Simulation summary

## Ag2HgSiTeS3 in Cm, #8, (110)-oriented surface
r2SCAN+rVV10 results
γ_surf: 0.43 J/m^2

## RbLuSe2 (rubidium lutetium selenide) in R-3m, #166, (10-11)-oriented surface
DFT (r2SCAN) results
γ_surf: 0.48 J/m^2

## intermetallic CaMgNi4 in F-43m, #216, (211)-oriented surface
DFT (r2SCAN) results
γ_surf: 1.58 J/m^2

## intermetallic TaW5 in Cmmm, #65, (110)-oriented surface
DFT (r2SCAN) results
γ_surf: 3.79 J/m^2

## Ti3ZnO in Cmcm, (011) surface
DFT (r2SCAN) results
γ_surf: 2.08 J/m^2

## La3GaO (lanthanum gallium oxide) in Pm-3m, #221, (110)-oriented surface
r2SCAN+rVV10 results
γ_surf: 1.15 J/m^2

## intermetallic Pd7In in I4/mmm, #139, (116)-oriented surface
DFT (r2SCAN) results
γ_surf: 1.55 J/m^2

## Mg3Nb2O8 (magnesium niobium oxide) in C2/m, #12, (111)-oriented surface
DFT (r2SCAN) results
γ_surf: 1.04 J/m^2

## Sc2AlH2 in I4/mmm, (103) surface
DFT (r2SCAN) results
γ_surf: 1.30 J/m^2

## half-Heusler ZrRhSb, (331)-oriented surface
r2SCAN+rVV10 results
remark: may be polar
γ_surf: 2.12 J/m^2

## intermetallic VW4Mo4 in Fmmm, #69, (100)-oriented surface
DFT (r2SCAN) results
γ_surf: 3.28 J/m^2

## Ag8Ga7BSe8S8 in P1, (1-21) surface
DFT (r2SCAN) results
γ_surf: 0.37 J/m^2

## RhSe2Cl7 in P21/c, #14, (001)-oriented surface
r2SCAN+rVV10 results
γ_surf: 0.16 J/m^2

## Sm5Ir3 in P4/ncc, (111) surface
DFT (r2SCAN) results
γ_surf: 1.14 J/m^2

## Bi31MnO32Se16 in P4mm, #99, (111)-oriented surface
DFT (r2SCAN) results
γ_surf: 0.48 J/m^2

## trinickel boride (Ni3B) in Pnma, #62, (021)-oriented surface, nonmagnetic calculation
DFT-PBEsol results
γ_surf: 2.71 J/m^2

## Sc2Zr3N4 (scandium zirconium nitride) in P-3m1, #164, (10-13)-oriented surface
DFT-PBEsol results
γ_surf: 1.53 J/m^2

## AgTe2 (silver telluride) in Pa-3, #205, (210)-oriented surface
r2SCAN+rVV10 results
γ_surf: 0.44 J/m^2

## MgPt7(SO4)8 in P-1, #2, (102)-oriented surface
DFT (r2SCAN) results
remark: may be polar
γ_surf: 0.52 J/m^2

## Nd5Te7 (neodymium telluride) in C2/m, #12, (31-1)-oriented surface
r2SCAN+rVV10 results
γ_surf: 0.55 J/m^2

## In2Ti2O7 (indium titanium oxide) in C2/m, #12, (111)-oriented surface
DFT (r2SCAN) results
γ_surf: 1.09 J/m^2

## MgGa2SiN4 in Pmn21, #31, (230)-oriented surface
DFT (r2SCAN) results
γ_surf: 1.91 J/m^2

## half-Heusler YNiBi in F-43m, #216, (100)-oriented surface, nonmagnetic calculation
DFT (r2SCAN) results
remark: may be polar
γ_surf: 1.21 J/m^2

## Ta3O8 (tantalum oxide) in Pmc21, #26, (201)-oriented surface
DFT (r2SCAN) results
γ_surf: 0.62 J/m^2

## Sm4Mg3Al in R-3m, (01-18) surface
DFT (r2SCAN) results
γ_surf: 1.03 J/m^2

## ScNi4Zn in F-43m, (211) surface, no spin
DFT (r2SCAN) results
γ_surf: 2.15 J/m^2

## intermetallic W24Mo7Sn in Fm-3m, #225, (210)-oriented surface
DFT (r2SCAN) results
γ_surf: 3.63 J/m^2

## intermetallic CoIr4 in I4/m, #87, (310)-oriented surface
DFT (r2SCAN) results
γ_surf: 3.09 J/m^2

## cubic lead titanium oxide in Pm-3m, #221, (310)-oriented surface
r2SCAN+rVV10 results
γ_surf: 1.17 J/m^2

## dysprosium monosulfide (DyS) in Fm-3m, #225, (100)-oriented surface
DFT (r2SCAN) results
γ_surf: 0.67 J/m^2

## Na2NiVF7 (sodium nickel vanadium fluoride) in Imma, #74, (013)-oriented surface
DFT (r2SCAN) results
remark: may be polar
γ_surf: 0.66 J/m^2

## Y3CdN (yttrium cadmium nitride) in Imma, #74, (112)-oriented surface
DFT (r2SCAN) results
γ_surf: 1.44 J/m^2